Simulation summary

* Ga2AlInSe2S2 (space group P3m1), superlattice with a 1 + 1 repeat: MGGAC theoretical bandgap 2.10 eV
* EuLiTeF (space group P4/nmm): hybrid DFT (HSE06) theoretical bandgap 2.27 eV
* LaCoInGaBi (space group Pmm2), superlattice with a 2 + 2 repeat: hybrid DFT (HSE06) theoretical bandgap 0.00 eV
* AlB2-type TaB2: DFT (r2SCAN) theoretical bandgap 0.00 eV; vs experiment: band gap 0 eV (metallic, no gap)